Computed values

Crystal  Space group  Case  Method  Remark  Result
GaAs  -  Zn_{Ga}, most stable geometry for each charge state  HSE06  -  relaxation volume in charge state -1 with the Fermi level at the valence band maximum -0.5 Å³; defect relaxation volume in charge state -1 at EF = E_CBM -19.2 Å³; sensitivity of the defect formation energy to biaxial tensile strain in the (001) plane, charge state -1, electron chemical potential at the VBM 3 meV/%; strain derivative of the defect formation energy under uniaxial tension along [110], charge state -1, Fermi level at the VBM 1 meV/%
4H-SiC  P6_3mc  v_{Si}-As_{Si}, most stable geometry for each charge state  r2SCAN  not checked against measurements  relaxation volume in charge state -3 with the Fermi level at the valence band maximum 7.2 Å³; defect relaxation volume in charge state -3 at EF = E_CBM 6.1 Å³; sensitivity of the defect formation energy to biaxial tensile strain in the (001) plane, charge state -3, electron chemical potential at the VBM -110 meV/%; strain derivative of the defect formation energy for uniaxial stress along [100] (tensile strain positive), charge state -3, EF at the VBM, minimum over defect orientations -48 meV/%; maximum strain derivative of the defect formation energy over orientations, uniaxial tension along [100], charge state -3, Fermi level at the VBM -42 meV/%
theta-Al2O3  C2/m  S on O's site next to a vacancy of O, in the lowest form on its migration path  r2SCAN  not checked against measurements  relaxation volume in charge state 0 8.1 Å³
GaN  -  v_{Ga}-Sc_{Ga}, most stable geometry for each charge state  HSE06  the spin is unsure; not checked against measurements  relaxation volume in charge state 0 9.1 Å³; slope of the defect formation energy versus biaxial strain in the (001) plane (tensile positive) for charge state 0 -222 meV/%; strain derivative of the defect formation energy for uniaxial stress along [100] (tensile strain positive), charge state 0, minimum over defect orientations -77 meV/%; maximum ∂E_form/∂ε over orientations, uniaxial tension along [100] with lateral relaxation, charge state 0 -75 meV/%